First-principles data

the gas-phase dissociative electron attachment e⁻ + ZnEt(OH) → Zn(OH)⁻ + C2H5 was studied in CCSD(T)//ωB97X-D3(BJ) (remark: not checked against measurements), where its reaction threshold energy from thermochemistry at 0 K equals 1.55 eV.

the gas-phase dissociative ionization e⁻ + Mo(allyl)(CO) → Mo(CO)⁺ + allyl + 2 e⁻ was studied in B2GP-PLYP-D3(BJ)//ωB97X-D3(BJ) (remark: not checked against measurements; a ground state's spin is unsure; spin-contaminated), where its reaction threshold energy from thermochemistry at 0 K equals 9.58 eV.

the gas-phase dissociative ionization e⁻ + InMe2(NiPr2) → InMe(NiPr2) + CH3⁺ + 2 e⁻ was studied in ωB97M-V//ωB97X-D3(BJ) (remark: not checked against measurements), where its reaction threshold energy from thermochemistry at 0 K equals 12.50 eV.

Within ωB97M-V//ωB97X-D3(BJ), the gas-phase ion-pair formation e⁻ + BH(OMe) → B(OMe)⁺ + H⁻ + e⁻ (remark: not checked against measurements) is found to have a reaction threshold energy from thermochemistry at 0 K of 10.52 eV.

dissociative ionization of gaseous NiO(OH) to NiO⁺ + OH + 2e⁻ by electron impact was studied in r2SCAN-D4//ωB97X-D3(BJ) (remark: not checked against measurements), where its reaction threshold energy from thermochemistry at 0 K equals 12.82 eV.

Within CCSD(T)//ωB97X-D3(BJ), the gas-phase dissociative ionization e⁻ + TaMeCl3 → TaCl3⁺ + CH3 + 2 e⁻ (remark: not checked against measurements) is found to have a reaction threshold energy from thermochemistry at 0 K of 10.35 eV.

the gas-phase dissociative electron attachment e⁻ + SiEtF3 → SiF3⁻ + C2H5 was studied in B2GP-PLYP-D3(BJ)//ωB97X-D3(BJ) (remark: not checked against measurements), where its reaction threshold energy from thermochemistry at 0 K equals 1.78 eV.

Within r2SCAN-D4//ωB97X-D3(BJ), the gas-phase dissociative electron attachment e⁻ + AsClBr → AsBr + Cl⁻ (remark: not checked against measurements) is found to have a reaction threshold energy from thermochemistry at 0 K of -0.36 eV.

Within PBE0-D3(BJ)//ωB97X-D3(BJ), the gas-phase dissociative ionization e⁻ + MgCl(NHMe) → MgCl⁺ + NHMe + 2 e⁻ (remark: not checked against measurements) is found to have a reaction threshold energy from thermochemistry at 0 K of 10.73 eV.

Within CCSD(T)//ωB97X-D3(BJ), the gas-phase ion-pair formation e⁻ + ZrOCl2 → ZrCl2⁺ + O⁻ + e⁻ (remark: not checked against measurements) is found to have a reaction threshold energy from thermochemistry at 0 K of 13.58 eV.

the gas-phase dissociative ionization e⁻ + AlMe(hfac) → Al(hfac)⁺ + CH3 + 2 e⁻ (hfac: hexafluoroacetylacetonato) was studied in r2SCAN-D4//ωB97X-D3(BJ) (remark: not checked against measurements), where its reaction threshold energy from thermochemistry at 0 K equals 10.62 eV.

Within ωB97M-V//ωB97X-D3(BJ), the ReOF2 + F⁻ channel of DEA to gaseous ReOF3 (remark: not checked against measurements) is found to have a reaction threshold energy from thermochemistry at 0 K of 0.70 eV.

Within ωB97M-V//ωB97X-D3(BJ), the gas-phase ion-pair formation e⁻ + WHCl5 → WHCl4⁺ + Cl⁻ + e⁻ (remark: not checked against measurements) is found to have a reaction threshold energy from thermochemistry at 0 K of 6.78 eV.

the gas-phase dissociative electron attachment e⁻ + ZnCl(OEt) → Zn(OEt) + Cl⁻ was studied in B2GP-PLYP-D3(BJ)//ωB97X-D3(BJ) (remark: not checked against measurements), where its reaction threshold energy from thermochemistry at 0 K equals 0.91 eV.

the gas-phase dissociative ionization e⁻ + GeMe2(tBu) → GeMe(tBu) + CH3⁺ + 2 e⁻ was studied in PBE0-D3(BJ)//ωB97X-D3(BJ) (remark: not checked against measurements), where its reaction threshold energy from thermochemistry at 0 K equals 12.18 eV.

Within r2SCAN-D4//ωB97X-D3(BJ), the gas-phase ion-pair formation e⁻ + HfCp(NMe2)2 → HfCp(NMe2)⁺ (rearranged) + NMe2⁻ + e⁻ (remark: not checked against measurements) is found to have a reaction threshold energy from thermochemistry at 0 K of 8.84 eV.

Within r2SCAN-D4//ωB97X-D3(BJ), dissociative ionization of gaseous CF3CH2CHF2 by electron impact to give rearranged CHF2CHCF3⁺, neutral H and 2 outgoing electrons (parent molecule: 1,1,1,3,3-pentafluoropropane) is found to have a reaction threshold energy from thermochemistry at 0 K of 13.33 eV.

Within r2SCAN-D4//ωB97X-D3(BJ), the gas-phase dissociative electron attachment e⁻ + ZnMe(SiCl3) → Zn(SiCl3) + CH3⁻ (remark: not checked against measurements) is found to have a reaction threshold energy from thermochemistry at 0 K of 2.95 eV.

Within PBE0-D3(BJ)//ωB97X-D3(BJ), the gas-phase dissociative electron attachment e⁻ + Ir(dmae) → Ir + dmae⁻ (dmae: 2-dimethylaminoethoxo) (remark: not checked against measurements) is found to have a reaction threshold energy from thermochemistry at 0 K of 1.56 eV.

the gas-phase ion-pair formation e⁻ + SiHBrI2 → SiHBrI⁺ + I⁻ + e⁻ was studied in B2GP-PLYP-D3(BJ)//ωB97X-D3(BJ) (remark: not checked against measurements), where its reaction threshold energy from thermochemistry at 0 K equals 7.53 eV.

the gas-phase dissociative ionization e⁻ + Se(OEt)2 → Se(OEt)⁺ + OEt + 2 e⁻ was studied in ωB97M-V//ωB97X-D3(BJ) (remark: not checked against measurements; a structure keeps a stray imaginary mode), where its reaction threshold energy from thermochemistry at 0 K equals 10.89 eV.

the gas-phase dissociative electron attachment e⁻ + Ta(NEtMe) → Ta + NEtMe⁻ was studied in r2SCAN-D4//ωB97X-D3(BJ) (remark: not checked against measurements; an atom's spin-orbit lowering may be too small), where its reaction threshold energy from thermochemistry at 0 K equals 3.16 eV.

the gas-phase reaction e + SbOF2 → SbF2 + O⁺ + 2e was studied in r2SCAN-D4//ωB97X-D3(BJ) (remark: not checked against measurements), where its reaction threshold energy from thermochemistry at 0 K equals 17.03 eV.

the gas-phase dissociative electron attachment e⁻ + LaCl2(NEtMe) → LaCl(NEtMe)⁻ + Cl was studied in r2SCAN-D4//ωB97X-D3(BJ) (remark: not checked against measurements), where its reaction threshold energy from thermochemistry at 0 K equals 4.51 eV.